According to HISS, Sn substituting for Zr (site 1 of 2) in Zr4C2TeSe (space group P-6m2) (1 in 16) has a density of states within about 0.4 eV of the Fermi level of 0.217 states/eV per atom. According to r²SCAN+D3(BJ), a free-standing 2D crystal of stibnite Sb2S3 (space group Pnma) (2L) has an ionization energy of 5.61 eV. According to GGA-PBEsol, the Y_Ti defect in cubic Ti2C (3.12% Y doping) has a density of states within about 0.4 eV of the Fermi level of 0.543 states/eV per atom. According to rVV10, LiZnCl3 (space group Cmc2_1) has a hole mass (harmonic mean over directions) of 1.256 m_e. According to r²SCAN, the Fe_Co defect in Sr2CoTeO6 (space group P2_1/c) (1-in-4 replacement) has a net spin moment of the cell of 13 μB and a largest spin moment on one atom of 3.566 μB. At the HSE level, the (100) facet of KLi2SbSe4 (space group I-42m) (d_slab = 7.0 Å) shows a calculated smallest direct gap of 2.769 eV. According to r²SCAN, the (010) facet of GaTaO4 (space group Pbcn) (d_slab = 11.6 Å) has a surface energy of 1.24 J/m2. According to GGA-PBEsol, the (100) facet of ZnAl (space group P4/nmm) (d_slab = 4.2 Å) has a density of states within about 0.2 eV of the Fermi level of 0.503 states/eV per atom. According to evGW0@r²SCAN, YTlSeTe (space group P-6m2) has a calculated widest gap near the Fermi level of 1.449 eV and a calculated gap between filled and empty levels of 1.449 eV. According to r²SCAN, ordered CdSe0.25Te0.75 (space group Amm2) has a lattice constant a of 4.570 Å, a lattice constant b of 9.135 Å and a lattice constant c of 12.88 Å. According to r²SCAN, the Au_Ag defect in Mg2AgGaSe4 (space group I-42m) (1-in-8 replacement) has a lattice constant a of 6.005 Å, a lattice constant c of 11.34 Å, a mean distance from the doped site to its 4 nearest neighbours of 2.646 Å and a change in volume per atom of -0.125 %. At the GGA-PBEsol level, orthorhombic PtSi (space group Pnma) shows a density of states within about 0.2 eV of the Fermi level of 0.223 states/eV per atom.